- shorted thin-film capacitor of wurtzite-structured Al₀.₆₇Sc₀.₃₃N(0001) with Ti-terminated TiN(111) as top and bottom electrodes, 8 cation planes thick, ordered alloy with zigzag chains of the rarer cation, rock-salt TiN strained to fit the film, abrupt single-domain model, with 1 N removed and 1 O added for each outermost cation at its top interface, polarized away from the top interface: PBEsol on r2SCAN+rVV10 geometries (remark: not checked against measurements; the electrode is strained by up to 5.6%; includes any change in the interface's reconstruction) ΔE relative to the stoichiometric interface, N₂ and O₂ references at 0 K, uncorrected -1.80 eV per N replaced